With r2SCAN+D4, we obtain for Pt2Cu (P-3m1) a bulk modulus of 243 GPa.
With r2SCAN+U, we obtain for Fe2RhBO6 (Pna21) a volume of 9.7 Å³/atom.
With r2SCAN+rVV10, we obtain for KBa4Sr3Bi3Te3 (P2_1/m) a theoretical band gap of 0.91 eV.
With r2SCAN, we obtain for Al23B50 (P-1) a density of 3.09 g/cm³, an energy above competing phases of -21 meV/atom, a cohesive energy of 5.44 eV/atom and a states at Fermi level of 0.09 per eV per atom.
With r2SCAN, we obtain for MgPd2Pb (I4/mmm) a net moment of 0.00 μB/atom.
With HSE06, as a correction to r2SCAN+rVV10, we obtain for the (100) surface plane of CdZnSe2 (P-4m2) an ionisation energy by HSE06 of 6.18 eV and an electron affinity by HSE06 of 4.26 eV.
With r2SCAN+rVV10, we obtain for thallium(I) sulfide (P6_3/mmc) a theoretical band gap of 0.00 eV. As measured, Tl2S (R-3) has a band gap of 1.2 eV.
With r2SCAN, we obtain for Co15RuAl15B (Cm) a density of 6.47 g/cm³, an energy above competing phases of 51 meV/atom, a cohesive energy of 4.77 eV/atom and a states at Fermi level of 0.15 per eV per atom.
Calculations on Hf3Ti3C2N3 (Cm) with r2SCAN yield a bulk modulus of 224 GPa.
Calculations on the (001) surface of Ni6CdZnB4 (C2/m) (slab: large) with r2SCAN yield an adsorption energy of H by r2SCAN of -0.36 eV, an adsorption energy of CH3 by r2SCAN of 0.76 eV and an adsorption energy of H less that of CH3 by r2SCAN of -1.11 eV.
Calculations on TlLa8Ga15O36 (Pm) with r2SCANh yield a theoretical band gap of 3.83 eV.
Calculations on Fe4AlSi3 (Im-3m) with r2SCAN yield a net moment of 0.00 μB/atom.